First-principles data

Calculations on Sn₈Au₂Pd₃Ag (Pm, #6) with HSE06 (remark: doubtful: it includes the strain energy of another functional's geometry) yield a Pd₂AuSn₄–Ag₂AuSn₄ mixing energy (R-3m endmembers as reference) of 7.186 meV atom⁻¹.